First-principles data

RuPoBr₆ (space group #2) was studied in HSE06+D3, where its cell volume per atom equals 28.6 Å3/atom.
ZrB8 (space group C2/m) was studied in r2SCAN, where its theoretical density equals 3.97 g/cc, its E_compound − E_competing phases equals 106 meV per atom, its cohesive energy equals 6.38 eV per atom and its density of states at the Fermi energy equals 0.12 per eV per atom.
Within r²SCAN+rVV10, NdTiTe3 (space group Pnma) is found to have a theoretical density of 6.60 g/cc, an E_compound − E_competing phases of 80 meV per atom and a density of states at the Fermi energy of 0.25 per eV per atom.
MnCoGe (space group #186) was studied in r2SCAN, where its theoretical density equals 8.05 g/cc, its E_compound − E_competing phases equals 66 meV per atom, its cohesive energy equals 4.12 eV per atom and its density of states at the Fermi energy equals 0.35 per eV per atom.